Within LDA on PBEsol geometries, Al<sub>2</sub>Ca with an amorphous structure (melted and then quenched) (remark: a learned potential made the glass) is found to have a density of states at the Fermi level of 0.49 states/(eV atom) and an energy above the Fd-3m crystal of 0.209 eV/atom. polar orthorhombic (Pca21) Hf<sub>0.25</sub>Zr<sub>0.75</sub>O<sub>2</sub> with Gd on 12.5% of the cation sites and compensating vacancies on 3.12% of the O sites (no applied stress, one SQS realization with cell contents Zr<sub>21</sub>Hf<sub>7</sub>Gd<sub>4</sub>O<sub>62</sub>) was studied in r²SCAN+rVV10 (remark: the polar phase is strongly distorted; a more distorted form of the stress-free polar phase is lower), where its effective coordination number (ECN) of O equals 3.3 and its mean O bond length equals 2.153 Å. the (22-43) twin GB in TaN (WC prototype) was studied in r²SCAN + Landauer transport (remark: this method missed its lab check on pure metals' clean boundaries; sensitive to the cell, as the crystal has few channels), where its specific resistance equals 231 fΩ m², its mean electron reflectance equals 87.8 % and its area-normalised Landauer conductance, G/A equals 0.003801 ×10¹⁵ S/m². Within HSE06 ΔSCF on r²SCAN+rVV10 geometries, a surface N atom (bonded to H and 3 Ga; level with the adsorbate-free surface's top heavy atom) beside reacted acetylacetone (enol) (split into C5H7O2 (on Ga) and H (on N)) on bare GaN(10-10) surface (1.01 nm⁻² coverage) (remark: its lab check passed, but had no case like this; other products may be lower) is found to have a N 1s binding energy (referenced to the vacuum level of the adsorbate-free surface, calibrated to one measured line) of 402.84 eV and a binding energy offset of the nitrogen 1s photoemission peak from the substrate's own peak of 1.06 eV. Within transition-state theory on r²SCAN+rVV10, a single adsorbed Mo atom on Mo(110) surface-alloyed with Mg to 25% of the top layer (remark: not checked against measurements; the added element's arrangement is assumed) is found to have a hopping rate per path in the easiest direction at 25 °C of 2.1e-17 s⁻¹, a hopping rate per path in the easiest direction at 100 °C of 2e-11 s⁻¹, a hopping rate per path in the easiest direction at 250 °C of 0.00014 s⁻¹ and a hopping rate per path in the easiest direction at 400 °C of 0.83 s⁻¹. the gas-phase dissociative electron attachment e⁻ + CuCp(SMe2) → Cu(SMe2) + Cp⁻ was studied in r²SCAN-D4//ωB97X-D3(BJ) (remark: not checked against measurements), where its thermochemical onset at 0 K equals 1.70 eV. Within PBEsol ΔSCF on r²SCAN+rVV10 geometries, an N atom (in a molecule with no bond to the surface; bonded to C and N) of intact adsorbed 1,2,4-triazole on amorphous SiO<sub>2</sub> surface at a coverage of 4.1 Si-CH<sub>3</sub> groups per nm² (0.69 nm⁻² coverage) (remark: not checked against measurements; one small patch, and a learned potential made the glass) is found to have a core-level N 1s binding-energy shift (relative to N bonded to C and N in gaseous triazole) of -1.79 eV. Within PBEsol on r²SCAN+rVV10 geometries, rutile TiO2 with 2 La for Ti and 1 O vacancy in 8 formula units (lowest arrangement found, (110) film at -2% biaxial strain, space group P1, the ideal rutile cell's axes a ≤ b) (remark: not checked against measurements; the rutile cell is probably only metastable; the rutile cell is partly reconstructed; for one orientation of the dopants) is found to have a mean Born effective charge Z*<sub>aa</sub> of Ti of 4.77 e, a mean titanium dynamical effective charge along the b axis of 4.83 e, a mean Z*<sub>cc</sub>(Ti) of 5.54 e, a mean Born effective charge Z*<sub>aa</sub> of La of 4.25 e, a mean lanthanum dynamical effective charge along the b axis of 4.43 e and a mean Z*<sub>cc</sub>(La) of 4.50 e.